Simulation summary

With DFT (r2SCAN), we obtain for PdPt3Se8 (R-3) (+2.4% biaxial strain in the (0001) plane) an atomic volume of 20 Å³/atom. With rMS-RPBEl, we obtain for ScRuZn₅ (P4/mmm, #123) a DOS within ~0.2 eV of E_F of 0.588 states/eV per atom. With DSH, we obtain for carbon ditelluride (CTe₂) (Pbcn, #60) (external pressure of 1 GPa) a theoretical VBM–CBM gap of 1.1 eV. Calculations on MnMoS₄Cl (P4/nmm, #129) with r²SCAN+rVV10 yield an atomic volume of 25 Å³/atom. Calculations on Fe₇Pd₉ (I4/mmm, #139) ((110) in-plane biaxial strain of +1%, no out-of-plane cell relaxation) with hybrid DFT (HSE06) (remark: not the ground state) yield a DOS within ~0.4 eV of E_F of 0.198 states/eV per atom, a spin polarization ratio near the Fermi energy of 8.87 % and a maximum spin magnetic moment on a single atom of 3.567 μ_B. With DFT (LDA), we obtain for Ti4Mn (I4/m) a DOS within ~0.2 eV of E_F of 1.237 states/eV per atom. Calculations on LiHgPS4 (I-4) with AM05 yield a theoretical VBM–CBM gap of 2.3 eV. With PET-OMat-S (machine-learned potential), we obtain for Ag₇Sn₂ (P-3m1, #164) a min. optical phonon freq. at Γ (imag. as negative) of 29.46 1/cm.